Q: What does HSEsol give for Y2HfN2 (C2/m, no. 12)?
A: The calculated band gap Eg is 0.00 eV.

Task: estimate the evGW0@r²SCAN result for KInC2O6 (R-3, no. 148) (+1.6% biaxial strain in the (0001) plane).
Answer: calculated band gap Eg 6.82 eV

Q: What does AM05 give for ordered Rb0.5Na0.5LiSe (P4mm, no. 99)?
A: The calculated band gap Eg is 2.03 eV.

Task: estimate the DD-RSH-CAM result for Ga2STe2 (Cm, no. 8).
Answer: calculated band gap Eg 2.61 eV

Q: What does HSE12s give for TiSiO4 (I-4, no. 82) (+3% biaxial strain in the (001) plane, other dimensions held)?
A: The calculated band gap Eg is 5.81 eV.

Task: estimate the HSE06 result for Li3AgBr2 (I4/mmm, no. 139).
Answer: calculated band gap Eg 0.42 eV

Q: What does r2SCAN give for CaYPS (R3m, no. 160)?
A: The calculated band gap Eg is 0.91 eV.

Task: estimate the HSE06 result for Bi2TlO4F (C2/m).
Answer: calculated band gap Eg 2.64 eV

Q: What does LDA give for HfNi2As2 (P-3m1)?
A: The calculated band gap Eg is 0.00 eV.

Task: estimate the HSE06 result for Li5Pt (P-62m, no. 189).
Answer: calculated band gap Eg 0.00 eV

Task: estimate the HSE06 result for LiLa2AuO2Se2 (P-4m2, no. 115) (+2.4% biaxial strain in the (001) plane, other dimensions held).
Answer: calculated band gap Eg 2.01 eV

Q: What does HSE12s+SOC give for ScAl2B6 (P6/mmm)?
A: The calculated band gap Eg is 0.00 eV.

Q: What does BLYP give for In4NP3 (R3m) (+3% biaxial strain in the (0001) plane, other dimensions held)?
A: The calculated band gap Eg is 0.00 eV.

Q: What does B1WC give for Mg5SSe4 (Immm) (+2.4% uniaxial strain along [010])?
A: The calculated band gap Eg is 2.75 eV.

Q: What does vdW-DF2 give for CsSnSb (R3m, no. 160)?
A: The calculated band gap Eg is 0.38 eV.

Task: estimate the r²SCAN+rVV10 result for Mg4CuAg3Al4 (P2/m, no. 10).
Answer: calculated band gap Eg 0.00 eV